{"formula": "ZrSi2", "sg": "Cmcm", "case": "C migration by the interstitial mechanism, in the fastest direction, along [001]", "xc": "r2SCAN + harmonic transition-state theory", "remark": "not checked against measurements; the barrier within one plane is at rougher settings; the barrier for three-dimensional diffusion is at rougher settings; one hop wasn't confirmed by a DFT saddle, so a barrier may be higher; most of the impurity would be trapped at vacancies, so a measured diffusivity would be lower", "log10 of the diffusion coefficient in m²/s at 100 °C": -21.5, "log10 of the diffusion coefficient in m²/s at 400 °C": -14.5, "log10 of the diffusion coefficient in m²/s at 800 °C": -11.3, "effective activation energy of diffusivity, −k_B d(ln D)/d(1/T), at 400 °C [eV]": 1.15, "log10 of the diffusion pre-exponential factor D_0 (m²/s) at 400 °C": -5.9}
{"formula": "PtAl2 (platinum dialuminide)", "sg": "Fm-3m, cubic", "case": "sulfur interstitial migration, stable configuration: substitutional S on the Pt sublattice plus the ejected Pt atom", "xc": "r2SCAN + harmonic transition-state theory", "remark": "not checked against measurements; the lowest interstitial has a host atom off its site, which may take a high barrier to reach; in the undisturbed crystal it would dissolve less, bind to vacancies much more strongly and perhaps move faster", "log10 of the diffusion coefficient in m²/s at 100 °C": -37.9, "log10 of the diffusion coefficient in m²/s at 400 °C": -24.2, "log10 of the diffusion coefficient in m²/s at 800 °C": -17.8, "effective activation energy of diffusivity, −k_B d(ln D)/d(1/T), at 400 °C [eV]": 2.27, "log10 of the diffusion pre-exponential factor D_0 (m²/s) at 400 °C": -7.2}
{"formula": "WSi2 (tungsten silicide)", "sg": "I4/mmm, tetragonal", "case": "sulfur interstitial migration, direction of minimum diffusion coefficient: [001]", "xc": "r2SCAN+rVV10 + harmonic transition-state theory on rescaled r2SCAN geometries and vibrations", "remark": "not checked against measurements; most of the impurity would be trapped at vacancies, so a measured diffusivity would be lower", "log10 of the diffusion coefficient in m²/s at 100 °C": -30.4, "log10 of the diffusion coefficient in m²/s at 400 °C": -19.1, "log10 of the diffusion coefficient in m²/s at 800 °C": -13.9, "effective activation energy of diffusivity, −k_B d(ln D)/d(1/T), at 400 °C [eV]": 1.87, "log10 of the diffusion pre-exponential factor D_0 (m²/s) at 400 °C": -5.1}
{"formula": "Ta5N6", "sg": "P63/mcm, hexagonal", "case": "carbon interstitial migration, C on the N site with that atom kicked out in the ground state, along the fastest diffusion direction, in the (001) plane", "xc": "RPBE + harmonic transition-state theory on rescaled r2SCAN geometries and vibrations", "remark": "not checked against measurements; the real crystal is probably full of vacancies, unlike this ideal one; most of the impurity would be trapped at vacancies, so a measured diffusivity would be lower", "log10 of the diffusion coefficient in m²/s at 100 °C": -45.7, "log10 of the diffusion coefficient in m²/s at 400 °C": -27.7, "log10 of the diffusion coefficient in m²/s at 800 °C": -19.3, "effective activation energy of diffusivity, −k_B d(ln D)/d(1/T), at 400 °C [eV]": 3.00, "log10 of the diffusion pre-exponential factor D_0 (m²/s) at 400 °C": -5.2}
{"formula": "Ta4N5", "sg": "I4/m, tetragonal", "case": "hydrogen interstitial migration, along the slowest axis, only weakly anisotropic, without tunneling correction", "xc": "r2SCAN + harmonic transition-state theory", "remark": "not checked against measurements", "log10 of the diffusion coefficient in m²/s at 100 °C": -32.4, "log10 of the diffusion coefficient in m²/s at 400 °C": -20.5, "log10 of the diffusion coefficient in m²/s at 800 °C": -15.0, "effective activation energy of diffusivity, −k_B d(ln D)/d(1/T), at 400 °C [eV]": 1.98, "log10 of the diffusion pre-exponential factor D_0 (m²/s) at 400 °C": -5.7}
{"formula": "AlTi2N", "sg": "P63/mmc, hexagonal", "case": "oxygen interstitial migration, along the fastest diffusion direction, in the (001) plane", "xc": "RPBE + harmonic transition-state theory on rescaled r2SCAN geometries and vibrations", "remark": "not checked against measurements; one saddle of the network is mostly a move of host atoms, with an assumed prefactor", "log10 of the diffusion coefficient in m²/s at 100 °C": -26.0, "log10 of the diffusion coefficient in m²/s at 400 °C": -17.0, "log10 of the diffusion coefficient in m²/s at 800 °C": -12.8, "effective activation energy of diffusivity, −k_B d(ln D)/d(1/T), at 400 °C [eV]": 1.50, "log10 of the diffusion pre-exponential factor D_0 (m²/s) at 400 °C": -5.8}
{"formula": "TiSi (titanium monosilicide)", "sg": "Pnma, orthorhombic", "case": "argon interstitial migration, direction of minimum diffusion coefficient: [001]", "xc": "PBEsol + harmonic transition-state theory on rescaled r2SCAN geometries and vibrations", "remark": "not checked against measurements; the small cell strains the interstitial, raising its energy; the small cell strains the saddle, raising its energy; the barrier for three-dimensional diffusion is at rougher settings; one hop wasn't confirmed by a DFT saddle, so a barrier may be higher; most of the impurity would be trapped at vacancies, so a measured diffusivity would be lower", "log10 of the diffusion coefficient in m²/s at 100 °C": -33.8, "log10 of the diffusion coefficient in m²/s at 400 °C": -21.6, "log10 of the diffusion coefficient in m²/s at 800 °C": -16.0, "effective activation energy of diffusivity, −k_B d(ln D)/d(1/T), at 400 °C [eV]": 2.01, "log10 of the diffusion pre-exponential factor D_0 (m²/s) at 400 °C": -6.6}
{"formula": "VC (vanadium monocarbide)", "sg": "Fm-3m, cubic", "case": "boron interstitial migration", "xc": "r2SCAN+rVV10 + harmonic transition-state theory on rescaled r2SCAN geometries and vibrations", "remark": "not checked against measurements; run without spin, though r2SCAN would give the crystal moments; most of the impurity would be trapped at vacancies, so a measured diffusivity would be lower", "log10 of the diffusion coefficient in m²/s at 100 °C": -37.4, "log10 of the diffusion coefficient in m²/s at 400 °C": -23.6, "log10 of the diffusion coefficient in m²/s at 800 °C": -17.2, "effective activation energy of diffusivity, −k_B d(ln D)/d(1/T), at 400 °C [eV]": 2.30, "log10 of the diffusion pre-exponential factor D_0 (m²/s) at 400 °C": -6.4}
{"formula": "Mo2C (molybdenum hemicarbide)", "sg": "Pbcn, orthorhombic", "case": "boron interstitial migration, along [001], the fastest diffusion direction", "xc": "RPBE + harmonic transition-state theory on rescaled r2SCAN geometries and vibrations", "remark": "not checked against measurements; one saddle of the network is mostly a move of host atoms, with an assumed prefactor; most of the impurity would be trapped at vacancies, so a measured diffusivity would be lower", "log10 of the diffusion coefficient in m²/s at 100 °C": -34.7, "log10 of the diffusion coefficient in m²/s at 400 °C": -21.8, "log10 of the diffusion coefficient in m²/s at 800 °C": -15.9, "effective activation energy of diffusivity, −k_B d(ln D)/d(1/T), at 400 °C [eV]": 2.13, "log10 of the diffusion pre-exponential factor D_0 (m²/s) at 400 °C": -5.9}
{"formula": "Al3Sc (scandium trialuminide)", "sg": "Pm-3m, cubic", "case": "bromine interstitial migration, stable configuration: substitutional Br on the Al sublattice plus the ejected Al atom", "xc": "r2SCAN+rVV10 + harmonic transition-state theory on rescaled r2SCAN geometries and vibrations", "remark": "not checked against measurements; the small cell strains the saddle, raising its energy; most of the impurity would be trapped at vacancies, so a measured diffusivity would be lower", "log10 of the diffusion coefficient in m²/s at 100 °C": -28.0, "log10 of the diffusion coefficient in m²/s at 400 °C": -18.8, "log10 of the diffusion coefficient in m²/s at 800 °C": -14.6, "effective activation energy of diffusivity, −k_B d(ln D)/d(1/T), at 400 °C [eV]": 1.51, "log10 of the diffusion pre-exponential factor D_0 (m²/s) at 400 °C": -7.5}
{"formula": "NiSi", "sg": "Pnma", "case": "C migration by the interstitial mechanism, in the fastest direction, along [100]", "xc": "r2SCAN+rVV10 + harmonic transition-state theory on rescaled r2SCAN geometries and vibrations", "remark": "not checked against measurements; one hop wasn't confirmed by a DFT saddle, so a barrier may be higher; reaching this path from the most stable site may cost more", "log10 of the diffusion coefficient in m²/s at 100 °C": -19.7, "log10 of the diffusion coefficient in m²/s at 400 °C": -13.8, "log10 of the diffusion coefficient in m²/s at 800 °C": -11.0, "effective activation energy of diffusivity, −k_B d(ln D)/d(1/T), at 400 °C [eV]": 0.98, "log10 of the diffusion pre-exponential factor D_0 (m²/s) at 400 °C": -6.4}
{"formula": "TiAl3 (titanium trialuminide)", "sg": "I4/mmm, tetragonal", "case": "iodine interstitial migration, I displacing Al from its lattice site at rest, fast-direction diffusivity, near-isotropic", "xc": "RPBE + harmonic transition-state theory on rescaled r2SCAN geometries and vibrations", "remark": "not checked against measurements; the lowest interstitial has a host atom off its site, which may take a high barrier to reach; a lower, broken-up form of the interstitial isn't counted; the small cell strains the saddle, raising its energy; one saddle of the network is mostly a move of host atoms, with an assumed prefactor; a lower path may have been missed; most of the impurity would be trapped at vacancies, so a measured diffusivity would be lower; reaching this path from the most stable site may cost more", "log10 of the diffusion coefficient in m²/s at 100 °C": -35.3, "log10 of the diffusion coefficient in m²/s at 400 °C": -22.6, "log10 of the diffusion coefficient in m²/s at 800 °C": -16.7, "effective activation energy of diffusivity, −k_B d(ln D)/d(1/T), at 400 °C [eV]": 2.11, "log10 of the diffusion pre-exponential factor D_0 (m²/s) at 400 °C": -6.8}
{"formula": "RuO2", "sg": "P42/mnm", "case": "Ar migration by the interstitial mechanism, in the slowest direction, within the (001) plane", "xc": "r2SCAN+rVV10 + harmonic transition-state theory on rescaled r2SCAN geometries and vibrations", "remark": "not checked against measurements; run without spin, though r2SCAN would give the crystal moments; the small cell strains the interstitial, raising its energy; most of the impurity would be trapped at vacancies, so a measured diffusivity would be lower; reaching this path from the most stable site may cost more", "log10 of the diffusion coefficient in m²/s at 100 °C": -24.6, "log10 of the diffusion coefficient in m²/s at 400 °C": -16.8, "log10 of the diffusion coefficient in m²/s at 800 °C": -13.2, "effective activation energy of diffusivity, −k_B d(ln D)/d(1/T), at 400 °C [eV]": 1.30, "log10 of the diffusion pre-exponential factor D_0 (m²/s) at 400 °C": -7.1}
{"formula": "HfN (hafnium mononitride)", "sg": "Fm-3m, cubic", "case": "iodine interstitial migration, stable configuration: substitutional I on the N sublattice plus the ejected N atom", "xc": "RPBE + harmonic transition-state theory on rescaled r2SCAN geometries and vibrations", "remark": "not checked against measurements; the lowest interstitial has a host atom off its site, which may take a high barrier to reach; the small cell strains the interstitial, raising its energy; the small cell strains the saddle, raising its energy; a lower path may have been missed; most of the impurity would be trapped at vacancies, so a measured diffusivity would be lower; reaching this path from the most stable site may cost more", "log10 of the diffusion coefficient in m²/s at 100 °C": -50.8, "log10 of the diffusion coefficient in m²/s at 400 °C": -31.2, "log10 of the diffusion coefficient in m²/s at 800 °C": -22.1, "effective activation energy of diffusivity, −k_B d(ln D)/d(1/T), at 400 °C [eV]": 3.25, "log10 of the diffusion pre-exponential factor D_0 (m²/s) at 400 °C": -6.8}
{"formula": "single Ar atom inserted into amorphous Ta4N5", "case": "averaged over structural models, excluding tunneling", "xc": "RPBE + harmonic transition-state theory on rescaled r2SCAN geometries and vibrations", "remark": "not checked against measurements; a cell of the glass isn't fully settled; the settled glass's own saddles weren't calculated, which makes the barrier unsure; a most stable site has a host atom moved to another place, and a lower one may have been missed; mostly host atoms move at a saddle, so the prefactor is poor; leaves out a cell with no converged saddle; for H in metallic glasses such barriers are mostly above the measured ones; a learned potential made the glass; may be off by several orders of magnitude", "log₁₀ D (D in m²/s) at 25 °C": -89.1, "log₁₀ D (D in m²/s) at 100 °C": -72.7, "log₁₀ D (D in m²/s) at 400 °C": -43.6}
{"formula": "Ti3SiC2 (titanium silicocarbide)", "sg": "P63/mmc, hexagonal", "case": "hydrogen interstitial migration, [001] direction, where diffusion is slowest, tunnelling not included", "xc": "RPBE + harmonic transition-state theory on rescaled r2SCAN geometries and vibrations", "remark": "not checked against measurements", "log10 of the diffusion coefficient in m²/s at 100 °C": -23.3, "log10 of the diffusion coefficient in m²/s at 400 °C": -15.4, "log10 of the diffusion coefficient in m²/s at 800 °C": -11.9, "effective activation energy of diffusivity, −k_B d(ln D)/d(1/T), at 400 °C [eV]": 1.29, "log10 of the diffusion pre-exponential factor D_0 (m²/s) at 400 °C": -5.7}
{"formula": "Ni2Si (dinickel silicide)", "sg": "Pnma, orthorhombic", "case": "chlorine interstitial migration, along [010], the fastest diffusion direction", "xc": "r2SCAN + harmonic transition-state theory", "remark": "not checked against measurements; the small cell strains the interstitial, raising its energy; the small cell strains the saddle, raising its energy; an unconverged hop may be higher; most of the impurity would be trapped at vacancies, so a measured diffusivity would be lower", "log10 of the diffusion coefficient in m²/s at 100 °C": -14.8, "log10 of the diffusion coefficient in m²/s at 400 °C": -11.0, "log10 of the diffusion coefficient in m²/s at 800 °C": -9.3, "effective activation energy of diffusivity, −k_B d(ln D)/d(1/T), at 400 °C [eV]": 0.63, "log10 of the diffusion pre-exponential factor D_0 (m²/s) at 400 °C": -6.3}
{"formula": "TiAl (titanium monoaluminide)", "sg": "P4/mmm, tetragonal", "case": "argon interstitial migration, along the fastest diffusion direction, in the (001) plane", "xc": "RPBE + harmonic transition-state theory on rescaled r2SCAN geometries and vibrations", "remark": "not checked against measurements; run without spin, though r2SCAN would give the crystal moments; most of the impurity would be trapped at vacancies, so a measured diffusivity would be lower; reaching this path from the most stable site may cost more", "log10 of the diffusion coefficient in m²/s at 100 °C": -20.0, "log10 of the diffusion coefficient in m²/s at 400 °C": -13.8, "log10 of the diffusion coefficient in m²/s at 800 °C": -10.8, "effective activation energy of diffusivity, −k_B d(ln D)/d(1/T), at 400 °C [eV]": 1.03, "log10 of the diffusion pre-exponential factor D_0 (m²/s) at 400 °C": -6.1}
{"formula": "MoN", "sg": "Pnma", "case": "O migration by the interstitial mechanism, at rest O takes a site of N and pushes that atom out, in the fastest direction, along [010]", "xc": "r2SCAN + harmonic transition-state theory", "remark": "not checked against measurements; the lowest interstitial has a host atom off its site, which may take a high barrier to reach; in the undisturbed crystal it would dissolve less, bind to vacancies much more strongly and perhaps move faster; the small cell strains the saddle, raising its energy; one saddle of the network is mostly a move of host atoms, with an assumed prefactor; one hop wasn't confirmed by a DFT saddle, so a barrier may be higher; a lower path may have been missed; most of the impurity would be trapped at vacancies, so a measured diffusivity would be lower; reaching this path from the most stable site may cost more", "log10 of the diffusion coefficient in m²/s at 100 °C": -42.2, "log10 of the diffusion coefficient in m²/s at 400 °C": -26.6, "log10 of the diffusion coefficient in m²/s at 800 °C": -19.3, "effective activation energy of diffusivity, −k_B d(ln D)/d(1/T), at 400 °C [eV]": 2.60, "log10 of the diffusion pre-exponential factor D_0 (m²/s) at 400 °C": -7.1}
{"formula": "RhSi (rhodium monosilicide)", "sg": "Pnma, orthorhombic", "case": "chlorine interstitial migration, resting configuration: Cl substituting for Si, displaced Si atom pushed off its site, minimum-diffusivity direction [100]", "xc": "RPBE + harmonic transition-state theory on rescaled r2SCAN geometries and vibrations", "remark": "not checked against measurements; the small cell strains the saddle, raising its energy; the barrier for three-dimensional diffusion is at rougher settings; one hop wasn't confirmed by a DFT saddle, so a barrier may be higher; most of the impurity would be trapped at vacancies, so a measured diffusivity would be lower", "log10 of the diffusion coefficient in m²/s at 100 °C": -25.8, "log10 of the diffusion coefficient in m²/s at 400 °C": -17.2, "log10 of the diffusion coefficient in m²/s at 800 °C": -13.3, "effective activation energy of diffusivity, −k_B d(ln D)/d(1/T), at 400 °C [eV]": 1.41, "log10 of the diffusion pre-exponential factor D_0 (m²/s) at 400 °C": -6.6}
{"formula": "ZrB2", "sg": "P6/mmm", "case": "Cl migration by the interstitial mechanism, in the fastest direction, along [001]", "xc": "RPBE + harmonic transition-state theory on rescaled r2SCAN geometries and vibrations", "remark": "not checked against measurements; most of the impurity would be trapped at vacancies, so a measured diffusivity would be lower", "log10 of the diffusion coefficient in m²/s at 100 °C": -20.3, "log10 of the diffusion coefficient in m²/s at 400 °C": -14.0, "log10 of the diffusion coefficient in m²/s at 800 °C": -11.2, "effective activation energy of diffusivity, −k_B d(ln D)/d(1/T), at 400 °C [eV]": 1.03, "log10 of the diffusion pre-exponential factor D_0 (m²/s) at 400 °C": -6.3}
{"formula": "W2C (tungsten semicarbide)", "sg": "P-31m, trigonal", "case": "fluorine interstitial migration, direction of minimum diffusion coefficient: [001]", "xc": "r2SCAN+rVV10 + harmonic transition-state theory on rescaled r2SCAN geometries and vibrations", "remark": "not checked against measurements; most of the impurity would be trapped at vacancies, so a measured diffusivity would be lower; reaching this path from the most stable site may cost more", "log10 of the diffusion coefficient in m²/s at 100 °C": -40.2, "log10 of the diffusion coefficient in m²/s at 400 °C": -25.3, "log10 of the diffusion coefficient in m²/s at 800 °C": -18.4, "effective activation energy of diffusivity, −k_B d(ln D)/d(1/T), at 400 °C [eV]": 2.47, "log10 of the diffusion pre-exponential factor D_0 (m²/s) at 400 °C": -6.9}
{"formula": "single Cl atom inserted into amorphous W2N", "case": "averaged over structural models, excluding tunneling", "xc": "RPBE + harmonic transition-state theory on rescaled r2SCAN geometries and vibrations", "remark": "not checked against measurements; the glass itself settled at a site, which makes this unsure; a cell of the glass isn't fully settled; the settled glass's own saddles weren't calculated, which makes the barrier unsure; a most stable site has a host atom moved to another place, and a lower one may have been missed; an unconverged hop may be higher; the glass itself settled at a saddle, which makes this unsure; leaves out a cell with no converged saddle; for H in metallic glasses such barriers are mostly above the measured ones; a learned potential made the glass; may be off by several orders of magnitude", "log₁₀ D (D in m²/s) at 25 °C": -68.5, "log₁₀ D (D in m²/s) at 100 °C": -56.2, "log₁₀ D (D in m²/s) at 400 °C": -34.3}
{"formula": "NbN (niobium mononitride)", "sg": "P-6m2, hexagonal", "case": "fluorine interstitial migration, along [001], the fastest diffusion direction", "xc": "PBEsol + harmonic transition-state theory on rescaled r2SCAN geometries and vibrations", "remark": "not checked against measurements", "log10 of the diffusion coefficient in m²/s at 100 °C": -41.3, "log10 of the diffusion coefficient in m²/s at 400 °C": -25.6, "log10 of the diffusion coefficient in m²/s at 800 °C": -18.3, "effective activation energy of diffusivity, −k_B d(ln D)/d(1/T), at 400 °C [eV]": 2.61, "log10 of the diffusion pre-exponential factor D_0 (m²/s) at 400 °C": -6.0}
{"formula": "Ni3Al (trinickel aluminide)", "sg": "Pm-3m, cubic", "case": "helium interstitial migration", "xc": "r2SCAN + harmonic transition-state theory", "remark": "not checked against measurements; run without spin, though r2SCAN would give the crystal moments; most of the impurity would be trapped at vacancies, so a measured diffusivity would be lower", "log10 of the diffusion coefficient in m²/s at 100 °C": -15.2, "log10 of the diffusion coefficient in m²/s at 400 °C": -11.0, "log10 of the diffusion coefficient in m²/s at 800 °C": -9.0, "effective activation energy of diffusivity, −k_B d(ln D)/d(1/T), at 400 °C [eV]": 0.70, "log10 of the diffusion pre-exponential factor D_0 (m²/s) at 400 °C": -5.8}
{"formula": "single F atom inserted into amorphous Ru70Ta30", "case": "averaged over structural models, excluding tunneling", "xc": "PBEsol + harmonic transition-state theory on rescaled r2SCAN geometries and vibrations", "remark": "not checked against measurements; the glass itself settled at a site, which makes this unsure; a most stable site has a host atom moved to another place, and a lower one may have been missed; an unconverged hop may be higher; for H in metallic glasses such barriers are mostly above the measured ones; a learned potential made the glass; may be off by several orders of magnitude", "log₁₀ D (D in m²/s) at 25 °C": -40.4, "log₁₀ D (D in m²/s) at 100 °C": -33.6, "log₁₀ D (D in m²/s) at 400 °C": -21.7}
{"formula": "Ti5Si3", "sg": "P63/mcm", "case": "Br migration by the interstitial mechanism, in the fastest direction, along [001]", "xc": "r2SCAN + harmonic transition-state theory", "remark": "not checked against measurements; one saddle of the network is mostly a move of host atoms, with an assumed prefactor", "log10 of the diffusion coefficient in m²/s at 100 °C": -44.5, "log10 of the diffusion coefficient in m²/s at 400 °C": -27.6, "log10 of the diffusion coefficient in m²/s at 800 °C": -19.8, "effective activation energy of diffusivity, −k_B d(ln D)/d(1/T), at 400 °C [eV]": 2.81, "log10 of the diffusion pre-exponential factor D_0 (m²/s) at 400 °C": -6.6}
{"formula": "Re", "sg": "P63/mmc", "case": "N migration by the interstitial mechanism, in the slowest direction, within the (001) plane", "xc": "RPBE + harmonic transition-state theory on rescaled r2SCAN geometries and vibrations", "remark": "the same calculation in r2SCAN missed its lab check on diffusivities", "log10 of the diffusion coefficient in m²/s at 100 °C": -30.3, "log10 of the diffusion coefficient in m²/s at 400 °C": -19.3, "log10 of the diffusion coefficient in m²/s at 800 °C": -14.1, "effective activation energy of diffusivity, −k_B d(ln D)/d(1/T), at 400 °C [eV]": 1.84, "log10 of the diffusion pre-exponential factor D_0 (m²/s) at 400 °C": -5.5}
{"formula": "an extra O atom in amorphous W2N", "case": "mean over cells, no tunneling", "xc": "RPBE + harmonic transition-state theory on rescaled r2SCAN geometries and vibrations", "remark": "not checked against measurements; a site's energy may be too low, if the glass itself settled; a cell of the glass isn't fully settled; the settled glass's own saddles weren't calculated, which makes the barrier unsure; a most stable site has a host atom moved to another place, and a lower one may have been missed; the glass itself settled at a site, which makes this unsure; one hop may have a higher saddle; for H in metallic glasses such barriers are mostly above the measured ones; a learned potential made the glass; may be off by several orders of magnitude", "log₁₀ D (D in m²/s) at 25 °C": -53.9, "log₁₀ D (D in m²/s) at 100 °C": -44.5, "log₁₀ D (D in m²/s) at 400 °C": -27.6}
{"formula": "WC (tungsten monocarbide)", "sg": "P-6m2, hexagonal", "case": "helium interstitial migration, along the slowest direction, in the (001) plane", "xc": "r2SCAN + harmonic transition-state theory", "remark": "not checked against measurements", "log10 of the diffusion coefficient in m²/s at 100 °C": -33.9, "log10 of the diffusion coefficient in m²/s at 400 °C": -21.6, "log10 of the diffusion coefficient in m²/s at 800 °C": -15.9, "effective activation energy of diffusivity, −k_B d(ln D)/d(1/T), at 400 °C [eV]": 2.04, "log10 of the diffusion pre-exponential factor D_0 (m²/s) at 400 °C": -6.4}
{"formula": "AlTiN2", "sg": "I41/amd, tetragonal", "case": "helium interstitial migration, along the slowest direction, in the (001) plane", "xc": "RPBE + harmonic transition-state theory on rescaled r2SCAN geometries and vibrations", "remark": "not checked against measurements; most of the impurity would be trapped at vacancies, so a measured diffusivity would be lower", "log10 of the diffusion coefficient in m²/s at 100 °C": -10.9, "log10 of the diffusion coefficient in m²/s at 400 °C": -9.1, "log10 of the diffusion coefficient in m²/s at 800 °C": -8.3, "effective activation energy of diffusivity, −k_B d(ln D)/d(1/T), at 400 °C [eV]": 0.28, "log10 of the diffusion pre-exponential factor D_0 (m²/s) at 400 °C": -7.0}